First-principles data

1. beryllium oxide (BeO) in F4̄3m, No. 216, -1% biaxial strain in the (110) plane: SevenNet-0 (machine-learned potential) strain energy 2.191 meV/atom, avg. in-plane stress (+ = tension) -5.079 GPa
2. Ca₃Al₂Te₆ in R3, No. 146, -1% biaxial strain in the (0001) plane: r2SCAN (remark: doubtful: it relaxed to a cell whose proportions differ from the given one's by over 8%) strain energy 0.227 meV/atom, avg. in-plane stress (+ = tension) 0.513 GPa